Calculated properties

Calculations on the reaction Mo(CO)6 → Mo(CO)5* + CO on amorphous SiO2 with a surface F density of 4.1 nm⁻² (in-plane cell area 1.45 nm²) with optB88-vdW//r²SCAN+rVV10 (remark: r2SCAN+rVV10 missed its lab check on barriers; one patch of a glass that a learned potential made; the saddle may be that of another motion; the slab has a lower form) yield an activation barrier (from the adsorbed state) of 1.58 eV and a transition-state energy (relative to the separated reactants) of 0.75 eV. With HSE06-D3(BJ)//r²SCAN+rVV10, we obtain for the etch step (*Si)Ge(OH)3 + HCl(g) → *SiH + GeCl(OH)3(g) (HCl breaking the last Ge-Si back bond) on H-Si(111) surface with each top Si atom singly terminated (A_cell = 1.15 nm²) (remark: r2SCAN+rVV10 missed its lab check on barriers) an activation barrier (from the adsorbed state) of 1.78 eV, a transition-state energy (relative to the separated reactants) of 1.33 eV and a reverse barrier (from the adsorbed products) of 1.65 eV. Calculations on the etch step SF4(g) → 2 F (each on 1 Hf) + SF2 (on 1 O) (SF4 breaking its S-F bond) on bare amorphous HfO2 (1.19 nm² cell) with r²SCAN+rVV10 (remark: not checked against measurements; a lower path may exist; no saddle was found; one patch of a glass that a learned potential made) yield an activation barrier (from the start of the path) of 0.00 eV. Calculations on the reaction SiHCl3(g) → SiHCl2* + Cl* (dissociative adsorption; the two halves go to the two atoms of one dimer) at whichever two nearby dimer atoms give the lowest path (bare Ge and bare Ge) on clean, 2×1-reconstructed three-layer Ge film on Si(001) (in-plane supercell area 2.36 nm²) with r²SCAN+rVV10 (remark: this method missed its lab check on barriers) yield an activation barrier (from the adsorbed state) of 0.42 eV, a transition-state energy (relative to the separated reactants) of 0.00 eV, a reverse barrier of 1.62 eV and an overall barrier (largest rise from any state to a later one) of 0.42 eV. With RPBE//r²SCAN+rVV10, we obtain for the reaction C4H9S* + H2O → BuSH + OH* at a full inhibitor layer of butanethiol (bound by BuSH → C4H9S* + ½ H2; 5.6 per nm²) on bare TiN(100) (1.78 nm² cell) (remark: r2SCAN+rVV10 missed its lab check on layers' densities and losses; includes a rearrangement of the surface) an activation barrier (from the adsorbed state) of 0.08 eV. With rev-vdW-DF2//r²SCAN+rVV10, we obtain for the reaction O-H* + Mo(NMe2)4 → O-Mo(NMe2)3* + HNMe2 (Mo(NMe2)4 = tetrakis(dimethylamido)molybdenum) on amorphous TiO2 with 4.1 OH per nm² (1.46 nm² cell) (remark: r2SCAN+rVV10 missed its lab check on barriers; a lower path may exist; an electron probably moves on adsorption; one patch of a glass that a learned potential made) an activation barrier (from the adsorbed state) of 0.42 eV. Calculations on the reaction SiH4(g) + Cl* → H* + SiH3Cl(g) (exchange with a surface group; the two bonds swap partners) at a surface Si atom on chlorine-terminated Si(001)-2×1 surface with one carbon atom just beneath the reaction site (in-plane supercell area 2.36 nm²) with HSE06-D3(BJ)//r²SCAN+rVV10 (remark: not checked against measurements) yield an activation barrier (from the adsorbed state) of 1.43 eV, a transition-state energy (relative to the separated reactants) of 1.24 eV, a reverse barrier (from the adsorbed products) of 1.55 eV and an overall barrier (largest rise from any state to a later one, desorption included) of 1.43 eV. With HSE06-D3(BJ)//r²SCAN+rVV10 with a CCSD(T) cluster correction, we obtain for the etch step (*N)2(*NH)SiF + HF(g) → (*N)2SiF2···*NH2 (HF adding across the Si-N back bond (to *NH); biaxially strained by -2%) on β-Si3N4(0001) with a mixed termination of 6.0 NH2 nm⁻² and 6.0 NH nm⁻² (A_cell = 1.44 nm²) (remark: r2SCAN+rVV10 missed its lab check on barriers; a lower path may exist) an activation barrier (from the adsorbed state) of 1.40 eV, a transition-state energy (relative to the separated reactants) of 0.98 eV and a reverse barrier of 0.66 eV.